Simulation summary

Ta3Si5C8 [P3m1] was studied in MACE-MPA-0 (machine-learned potential), where its E$_f$ equals 0.0 eV/atom.

Within r2SCAN, IrRhNi2Al4 [R-3m] is found to have an E$_f$ of -0.8 eV/atom.

Within r2SCAN+D3(BJ), C$_6$H$_7$NSe$_3$ [P2$_1$/m] is found to have an E$_f$ of 0.1 eV/atom.

Within LDA, the Cu-Hg compound Cu$_5$Hg [Cmmm] is found to have an E$_f$ of 0.1 eV/atom.

Within PBEsol, gadolinium copper germanide (GdCu$_2$Ge$_2$) [I4/mmm] is found to have an E$_f$ of -0.6 eV/atom.

Within r2SCAN, α-AgSbS$_2$ [C2/c] (starting from the C2 structure) is found to have an E$_f$ of -0.3 eV/atom. In experiments on AgSbS2 (phase not stated), the formation enthalpy is -103 kJ/mol (298 K, EMF).

calcium magnesium silver silicide (CaMg$_2$AgSi) [I4mm] was studied in SevenNet-0 (machine-learned potential), where its E$_f$ equals -0.3 eV/atom.

Nb$_4$V$_4$Ru$_4$Al$_3$Ga [P$\bar{4}$3m] was studied in optB88-vdW (remark: doubtful: it includes the strain energy of another functional's geometry), where its E$_f$ equals -0.3 eV/atom.

Within SCAN, cubic K$_2$SnI$_6$ (remark: doubtful: it includes the strain energy of another functional's geometry) is found to have an E$_f$ of -1.1 eV/atom.

Within PET-OMat-S (machine-learned potential), Mg$_2$Cd$_2$S$_2$SeTe [Amm2] is found to have an E$_f$ of -0.9 eV/atom.

Mg4TiSnO8 [P-1] was studied in r2SCAN-L (remark: doubtful: it includes the strain energy of another functional's geometry), where its E$_f$ equals -2.7 eV/atom.

the Mg-Ta-Ru compound MgTaRu$_2$ [P4/mmm] was studied in PBEsol+SOC, where its E$_f$ equals -0.3 eV/atom.

Within SCAN+rVV10, the Cr-Fe-Ni compound CrFe$_2$Ni$_5$ [I4/mmm] (remark: doubtful: it includes the strain energy of another functional's geometry) is found to have an E$_f$ of 0.0 eV/atom.

TaAlF5 [Immm] was studied in PBEsol (remark: doubtful: a missing or small moment may come from starting with too little spin, or none), where its E$_f$ equals -2.4 eV/atom.

Ni4Si [P4/nmm] was studied in r2SCAN (remark: doubtful: it includes the strain energy of another functional's geometry), where its E$_f$ equals -0.2 eV/atom.

Within MACE-MPA-0+D3(BJ) (machine-learned potential), magnesium zinc tin oxide (MgZnSnO$_4$) [Cm] is found to have an E$_f$ of -2.1 eV/atom.

MgZnSnAl2 [I4mm] was studied in PBEsol, where its E$_f$ equals 0.0 eV/atom.

Within r2SCAN+D3(BJ), cubic PdSe$_2$ is found to have an E$_f$ of -0.3 eV/atom.

the Ti-Ru compound Ti$_3$Ru$_5$ [P4/mmm] was studied in r2SCAN, where its E$_f$ equals -0.4 eV/atom.

Within r2SCAN, TiTaGe$_2$Si$_2$ [F222] is found to have an E$_f$ of -0.4 eV/atom.

Rb$_2$Sb$_2$SSe$_3$ [P1] was studied in MACE-MPA-0 (machine-learned potential), where its E$_f$ equals -0.7 eV/atom.

Within PET-OMat-S (machine-learned potential), IrCo [Pm-3m] (remark: not the ground state) is found to have an E$_f$ of 0.2 eV/atom.

Within rev-vdW-DF2, WV2S6 [C2/m] is found to have an E$_f$ of -0.9 eV/atom.

Within r2SCAN, calcium hafnium niobium selenide (Ca$_2$HfNbSe$_6$) [P4/mmm] is found to have an E$_f$ of -1.3 eV/atom.